Computed values

According to GGA-PBEsol, Sr₄Hf₃O₁₀ (I4/mmm) has a volume of 14.2 Å³/atom.

At the vdW-DF2 level, RuSn₈ (P-62m) shows a density of states within about 0.2 eV of the Fermi level of 0.748 states/eV per atom.

According to HSE12s, Ti₄Si₂CN (P-3m1) has a calculated band gap of 0.00 eV.

According to HSE, Zn₆STe₅ (P3m1) (+1.5% biaxial strain in the (10-10) plane) has a calculated smallest direct gap of 1.314 eV, an energy relative to the unstrained cell of 3.719 meV/atom and a mean in-plane stress, positive in tension of 1.383 GPa.

At the HSE level, Ti2Cr2CN3 (Cmm2) (+1.5% uniaxial strain along [001]) shows a calculated band gap of 0.00 eV.

According to WC, Na4Si3Ge (Pmm2) (+1% biaxial strain in the (010) plane, other dimensions held) has a calculated band gap of 0.00 eV.

According to HSE06@PBE, K2CdH4 (I4/mmm) has a calculated smallest direct gap of 3.772 eV.

According to GGA-PBEsol, LiTiRhSn (F-43m) has a Poisson's ratio (Hill average) of 0.294, a longitudinal speed of sound in a polycrystal of 5.511 km/s, a transverse speed of sound in a polycrystal of 2.976 km/s and an elastic Debye temperature of 400.6 K.

According to r²SCAN, CsKNaYCl6 (F-43m) has a volume of 30.2 Å³/atom.

At the v2-sregTM level, ScGe₃BiTe₆ (R3m) (at 2 GPa) (remark: doubtful: the average over energy may be far from the value at the Fermi level itself, and can even change the other way) shows a density of states within about 0.4 eV of the Fermi level of 0.303 states/eV per atom.

At the HSE level, FeAlGe (P4/nmm) shows an elastic constant C33 of 320.3 GPa, an elastic constant C44 of 67.45 GPa, a Poisson's ratio (Hill average) of 0.245, a longitudinal speed of sound in a polycrystal of 6.646 km/s, a transverse speed of sound in a polycrystal of 3.861 km/s and an elastic Debye temperature of 529.8 K.

At the r²SCAN level, Fr₃Rb₂AgSbP (R3m) shows a formation energy of -0.40 eV/atom.

At the HSE level, CaAg2S2 (P-3m1) (at 10 GPa) shows a calculated smallest direct gap of 2.083 eV, a hole mass (harmonic mean over directions) of 0.462 m_e and a median energy of the optical transitions of 6.868 eV.

At the LDA level, ZrCoZn₅ (P4/mmm) shows a density of states within about 0.2 eV of the Fermi level of 0.700 states/eV per atom.

At the GGA-PBEsol level, BaAuAg (C2/m) (-2.25% uniaxial strain along [100], other dimensions held) (remark: doubtful: the cells may differ in a second way, such as a distortion that only some of them made, so their differences needn't come from the stated change) shows a density of states within about 0.2 eV of the Fermi level of 0.354 states/eV per atom, an energy relative to the unstrained cell of 1.247 meV/atom and a uniaxial stress, positive in tension of 0.024 GPa.

At the HSE level, Ga₇AlAs₂Sb₆ (R3m) shows a calculated band gap of 0.16 eV.

At the HSE06+D3(BJ) level, 1T-molybdenum disulphide (at 2 GPa) shows a calculated band gap of 0.00 eV.

At the rSCAN level, Zr2MnPt9 (P4/mmm) shows a calculated band gap of 0.00 eV.

Experiment gives CoSe2 (Pa-3) at ambient pressure a density of 7.1618 g/cm³ (300 K). At the r²SCAN level, cobalt diselenide (C2/m) (at 6 GPa) shows a lattice constant a of 17.61 Å, a lattice constant b of 3.490 Å, a lattice constant c of 4.758 Å, a density of 7.388 g/cm³, a mean distance to the nearest neighbour of 2.315 Å and a shortest distance from Se to its first shell of neighbours of 2.295 Å.

At the DD-PBE0 level, LiZrIrSn (F-43m) shows a calculated smallest direct gap of 2.292 eV.

At the LDA level, HfTi2Cr2N5 (R3m) (+2.4% biaxial strain in the (0001) plane) shows a density of states within about 0.2 eV of the Fermi level of 0.420 states/eV per atom, a spin polarisation near the Fermi level of 10.20 % and a largest spin moment on one atom of 2.490 μB.

According to WC, δ-niobium nitride (at 1.5 GPa) has a mean Fermi velocity of 8.751 10⁵ m/s.

At the SevenNet-l3i5 (machine-learned potential) level, Sn₅STe₄ (R3m) (+2% biaxial strain in the (11-20) plane) shows a volume of 32.2 Å³/atom.

At the r²SCAN level, PdTa2Ge2 (C2/m) shows a formation energy of -0.26 eV/atom.